Calculated properties

With r2SCAN, we obtain for Ga$_4$Mg$_3$Zn [Immm, orthorhombic] an average volume per atom of 18.6 Å³ per atom. Calculations on CrMn$_5$Ti$_6$ [Cmmm, orthorhombic] with PBEsol yield an average volume per atom of 12.9 Å³ per atom. Calculations on AsHf$_2$ [I4/mmm, tetragonal] with PET-MAD-S 1.6 (machine-learned potential) yield an average volume per atom of 19.0 Å³ per atom. Calculations on F$_6$NiRh [P312, trigonal] with PBEsol yield an average volume per atom of 11.1 Å³ per atom.